Computed values

formula, case, method, remark, result
"Si2Cl6 adsorbed on bare CoSi2(111), ending in a Si-Co-Si trilayer", "coverage 0.91 per nm², intact", r²SCAN+rVV10, "at best metastable, as a reacted form is lower in r2SCAN+rVV10", "smallest interatomic distance between non-bonded adsorbate Cl and surface Si atoms 3.65 Å; largest change in Si-Si bond length on adsorption 0.027 Å; largest Si-Cl bond length change, adsorbed minus free molecule 0.003 Å"
SiCl4 on bare Si(111)-(2×2) featuring adatoms and rest atoms, "molecular adsorbate, areal density 0.65 nm⁻²", r²SCAN+rVV10, "at best metastable, as a reacted form is lower in r2SCAN+rVV10", "smallest interatomic distance between non-bonded adsorbate Cl and surface Si atoms 3.78 Å; largest Si-Cl bond length change, adsorbed minus free molecule 0.004 Å"